Calculated properties

When an O atom (bonded to 2 In and 1 Ga; 2.81 Å from the defect) at an O vacancy (charge +2; the missing O was bonded to 3 In and 1 Ga; nearest metals Ga at 2.1 Å, In at 2.3 Å, In at 2.6 Å, In at 2.6 Å and Ga at 3.3 Å) in InGaZnO4 (amorphous, low density, 5.53 g/cm³) is calculated with DFT-r2SCAN (remark: not checked against measurements; a learned potential made the glass; includes a lasting rearrangement of the glass; without the cell's charged background, about 0.2 eV higher per unit of positive charge; with the core hole its sign may differ), the initial-state oxygen 1s core-electron binding energy minus its mean value in the film without defects is 0.38 eV and the initial-state oxygen 1s core-electron binding energy minus that of the same atom without the defect is 0.44 eV.